First-principles data

Si_Hf in the TiN(001)/a-HfO2/TiN(001) stack with 5.2 excess O per nm², 3.1 Å from the electrode's outer plane at interface 1, in the amorphous HfO2, at a site bonded to 1 N + 7 O, 8.6×10¹³ per cm² by r²SCAN (remark: one site in one model; the defect moves or rebonds away from this site; not checked against measurements) => formation energy at the electrode's Fermi level (against Si and hcp Hf) 3.12 eV